formula, space group, case, theory, result
Ca3SiO, Imma, +1% biaxial strain in the (001) plane, PBEsol, E(ε) − E(0) 1.778 meV per atom; average in-plane stress (tensile positive) 1.394 GPa
Ge2Si, P3m1, -2.25% biaxial strain in the (0001) plane, PET-OMat-S (machine-learned potential), E(ε) − E(0) 12.37 meV per atom; average in-plane stress (tensile positive) -4.037 GPa
tetragonal Al2AgNaS4, I-4, -2% biaxial strain in the (001) plane, N12, E(ε) − E(0) 2.837 meV per atom; average in-plane stress (tensile positive) -1.009 GPa
monoclinic Cd3ZnSSe2Te, Cm, "+3% uniaxial strain along [010], other dimensions held", Stillinger-Weber (force field), E(ε) − E(0) 7.003 meV per atom; axial stress under uniaxial loading (tensile positive) 2.718 GPa